{"formula": "PbSn2SeS2", "sg": "I4/mmm", "xc": "r2SCAN+rVV10", "lowest optical vibration at Γ [cm⁻¹]": -90, "highest vibration at Γ, without the longitudinal shift [cm⁻¹]": 191}
{"formula": "ZnAl2SiP4", "sg": "P-42m", "xc": "r2SCAN+rVV10", "lowest optical vibration at Γ [cm⁻¹]": 118, "highest vibration at Γ, with the longitudinal shift [cm⁻¹]": 508}
{"formula": "antimony triiodide", "sg": "C2/m", "xc": "r2SCAN+rVV10", "lowest optical vibration at Γ [cm⁻¹]": 22, "highest vibration at Γ, with the longitudinal shift [cm⁻¹]": 200, "mean frequency of the polar vibrations [cm⁻¹]": 42}
{"formula": "Tl3HgBr5", "sg": "I4/mcm", "xc": "r2SCAN+rVV10", "lowest optical vibration at Γ [cm⁻¹]": -14, "highest vibration at Γ, with the longitudinal shift [cm⁻¹]": 179}
{"formula": "Sc3BeC4", "sg": "Immm", "xc": "PBEsol", "lowest optical vibration at Γ [cm⁻¹]": 217, "highest vibration at Γ, without the longitudinal shift [cm⁻¹]": 1151, "root-mean-square frequency of the vibrations [cm⁻¹]": 494}
{"formula": "beta-hafnium nitride iodide", "xc": "r2SCAN+D4", "lowest optical vibration at Γ [cm⁻¹]": 63, "highest vibration at Γ, with the longitudinal shift [cm⁻¹]": 666}
{"formula": "Sn2SiS4", "sg": "P21", "xc": "r2SCAN+rVV10", "lowest optical vibration at Γ [cm⁻¹]": 29, "highest vibration at Γ, with the longitudinal shift [cm⁻¹]": 559}
{"formula": "Pb2SnF6", "sg": "Cmcm", "xc": "r2SCAN+rVV10", "lowest optical vibration at Γ [cm⁻¹]": 49, "highest vibration at Γ, with the longitudinal shift [cm⁻¹]": 431, "least principal static permittivity": 13.04}